DFT results

CuBSSe [Cc], 12 GPa; r²SCAN; harmonic mean of the directional hole effective masses 0.359 m0
BiSbTe [P4/nmm]; DFT-LDA; DOS near E$_{F}$ (about ±0.2 eV) 0.370 states/eV per atom
Bi$_{3}$AsS$_{3}$ [P2$_{1}$/m]; GGA-PBEsol; V/N 26.4 A^3/atom
Mg4IrCu3 [P4/mmm]; r²SCAN; computed band gap E$_{g}$ 0.00 eV
gamma-Ge3N4 [Fd-3m]; mBJ (remark: doubtful); harmonic mean of the directional hole effective masses 1.001 m0
GeSi$_{5}$ [C222]; DFT-LDA (remark: doubtful: it includes the strain energy of another functional's geometry); formation energy per atom 0.01 eV/atom
U2N3 [P-3m1]; DFT-LDA; wavenumber of the lowest-lying optical phonon at the Brillouin zone centre (negative if imaginary) 108.8 cm-1
CaGa4O7 [C2/c]; EV93 (remark: doubtful); harmonic mean of the directional hole effective masses 1.981 m0